Computed values

Within HSE06 on r2SCAN geometries, an O atom (bonded to 1 In and 2 Ga at 1.83 to 2.25 Å) in InGaZnO4 (amorphous, low density, 5.53 g/cm³) (quenched, defect-free, sample ID 5) (remark: such values missed their lab check; a learned potential made the glass) is found to have a quadrupole coupling C_Q of ¹⁷O of 5.36 MHz. Within HSE06 on r2SCAN geometries, a Zn atom (bonded to 5 O; 2.71 Å from the defect) at interstitial H (charge -1; as H on metal; nearest metals Zn at 1.6 Å, Ga at 2.2 Å, Zn at 2.7 Å, Ga at 2.9 Å and In at 3.0 Å) in amorphous In-Ga-Zn-O (In:Ga:Zn = 1:3:2) (remark: such values missed their lab check; a learned potential made the glass; usually not the lowest form at this charge) is found to have a quadrupole coupling C_Q of ⁶⁷Zn of 22.8 MHz. 1,3-dimethylimidazol-2-ylidene adsorbed on bare Ru(0001) (coverage 0.99 × 10¹⁴ cm⁻², molecular state) was studied in r2SCAN+rVV10, where its shortest bond from adsorbate C to surface Ru equals 2.12 Å, its shortest bond from adsorbate N to surface Ru equals 2.07 Å, its largest change in C-N bond length on adsorption equals 0.093 Å and its largest change in C-C bond length on adsorption equals 0.077 Å. Within r2SCAN ΔSCF on r2SCAN+rVV10 geometries, a C atom (in C5H6F3O2; bonded to H and 2 C) of reacted trifluoroacetylacetone (enol) (turned into C5H6F3O2 (with H from the slab, on Si)) on H/Si(100)-(2×1) (1 ML, one H per dimer atom) (0.85 nm⁻² coverage) (remark: its lab check passed, but had no case like this; other products may be lower) is found to have a core-level C 1s binding energy (from the vacuum level of the adsorbate-free surface, calibrated to one measured line) of 288.89 eV. splitting of HCOOH* into co-products HCO* and OH* on the (0001) face of cobalt was studied in harmonic transition-state theory on optB88-vdW//rev-vdW-DF2 (remark: the same calculation in rev-vdW-DF2 missed its lab check on barriers; the barrier may be far too high, as the path may not begin at the reactant's lowest pose), where its log10 of the forward rate constant in s⁻¹ (200 °C) equals 5.7, its log10 of the forward rate constant in s⁻¹ (300 °C) equals 6.8, its log10 of the forward rate constant in s⁻¹ (400 °C) equals 7.6, its log10 of the backward rate constant in s⁻¹ (300 °C, per site at unit coverages) equals 3.9 and its log10 of the reaction probability per collision from the gas (300 °C) equals -3.8. Within r2SCAN + spin-orbit coupling, hexagonal WC in P-6m2 (remark: not checked against measurements) is found to have a ballistic conductance per area (across the (0001) plane) of 0.204 ×10¹⁵ S/m², a ballistic conductance per area (across the (10-10) plane) of 0.238 ×10¹⁵ S/m², a ballistic conductance per area (across the (11-20) plane) of 0.238 ×10¹⁵ S/m², a ballistic conductance per area (across the (10-11) plane) of 0.242 ×10¹⁵ S/m² and a ballistic conductance per area (mean over all planes) of 0.238 ×10¹⁵ S/m². Within HSE06 ΔSCF on r2SCAN+rVV10 geometries, a C atom (in CH3; bonded to 3 H, and to Si of the surface) of reacted AlMe2Cl (split into CH3AlCl (on O) and CH3 (on Si)) on non-crystalline SiO2 carrying 4.1 fluorine atoms per nm² of surface (0.69 nm⁻² coverage) (remark: not checked against measurements; one small patch, and a learned potential made the glass; the surface is metastable, as it has a lower form; other products may be lower) is found to have a core-level C 1s binding-energy shift (relative to C bonded to 3 H and Al in gaseous AlMe2Cl) of 0.65 eV. Within TASK on r2SCAN geometries, heavily doped InGaZnO4 (R3m) in which 1.4×10²¹ tantalum atoms per cm³ replace 11.1% of the indium atoms (ordered uncharged dopants in a crystal with separate gallium and zinc layers, r2SCAN-optimized lattice of the undoped material, spin-orbit effects ignored) (remark: not checked against measurements; its carriers are neither clearly free nor bound) is found to have a shift of the valence band edge on doping (aligned at the host's cores) of 0.019 eV, a spectral weight kept by the valence band edge of 98 %, a share of the valence band edge on Ta of 0.0 %, a shift of the conduction band edge on doping (aligned at the host's cores) of -0.070 eV, a spectral weight kept by the conduction band edge of 98 % and a share of the conduction band edge on Ta of 2.1 %. Within r2SCAN+rVV10//rev-vdW-DF2, TaCp(CO)4 adsorbed on Al-terminated Al3Ta(110) (remark: the same calculation in rev-vdW-DF2 missed its lab check on binding energies) is found to have a harmonic free energy of adsorption at 10 Pa (200 °C) of 0.49 eV, a harmonic free energy of adsorption at 10 Pa (300 °C) of 0.79 eV and a harmonic free energy of adsorption at 10 Pa (400 °C) of 1.09 eV. Within r2SCAN+rVV10, an adsorbed antimony cluster of 2 atoms on graphene (energetically preferred flat adsorption geometry) is found to have a shortest Sb-Sb distance within the cluster of 2.48 Å, a shortest distance to a surface C atom of 3.70 Å, a net Bader charge on the cluster of 0.03 e, a net Hirshfeld spin moment on the cluster of 0.0 μB and an adhesion energy against the free cluster frozen in this shape (positive if bound) of 0.33 eV. one platinum atom on an unsupported 1H-WSe2 monolayer with two neighbouring columns of selenium removed (at the relaxed adatom position) was studied in r2SCAN+rVV10 (remark: this method missed its lab check), where its distance from the sheet's mid-plane equals 1.91 Å. Within LAK on r2SCAN geometries, a Zn atom (bonded to 4 O; 3.37 Å from the defect) at interstitial H (charge -1; as H on metal; nearest metals Zn at 1.8 Å, In at 1.9 Å, Zn at 2.4 Å, In at 3.3 Å and Zn at 3.4 Å) in amorphous In-Ga-Zn oxide (In:Ga:Zn = 2:1:2) (remark: such values missed their lab check; a learned potential made the glass; usually not the lowest form at this charge) is found to have a quadrupole coupling C_Q of ⁶⁷Zn of 17.0 MHz.